a film of tetragonal molybdenum dioxide (001) on titanium disilicide (010) [Cmcm] was studied in r²SCAN+rVV10, where its work of separation W_sep equals 3.61 J/m², its shortest nearest-neighbor distance across the interface equals 1.89 Å and its work function difference (MoO2 minus TiSi2) equals 0.531 eV.

Within r²SCAN+rVV10, a film of aluminum (100) on ScAlCO (01-12) (remark: this method failed a lab check: work of separation) is found to have a work of separation W_sep of 1.15 J/m².

Fm-3m Ag(111) on I-42d AgGaTe2(101) was studied in r²SCAN+rVV10 (remark: this method failed a lab check: work of separation), where its work of separation W_sep equals 0.984 J/m².

a film of zinc oxide (0001)A on AgScO2 (0001) was studied in r²SCAN+rVV10, where its work of separation W_sep equals 1.71 J/m², its shortest nearest-neighbor distance across the interface equals 2.06 Å and its interface dipole (ID) equals 1.25 eV.

a film of nickel oxide (100) on BaHfN2 (001) was studied in r²SCAN+rVV10, where its work of separation W_sep equals 1.21 J/m², its shortest nearest-neighbor distance across the interface equals 2.16 Å and its interface dipole (ID) equals 2.53 eV.

C2/m Ta2Te3(20-1) on Fm-3m Cu(110), fit 4 was studied in r²SCAN+rVV10, where its work of separation W_sep equals 1.14 J/m², its shortest nearest-neighbor distance across the interface equals 2.41 Å and its work function difference (Ta2Te3 minus Cu) equals 0.183 eV.

P63/mmc Ho(0001) on Pm-3m SrHg(111) was studied in r²SCAN+rVV10, where its work of separation W_sep equals 1.76 J/m², its shortest nearest-neighbor distance across the interface equals 2.87 Å and its work function difference (Ho minus SrHg) equals 0.331 eV.

a film of indium arsenide (110) on copper gallium telluride (110) was studied in r²SCAN+rVV10, where its work of separation W_sep equals 1.17 J/m², its shortest nearest-neighbor distance across the interface equals 2.34 Å and its interface dipole (ID) equals -0.0822 eV.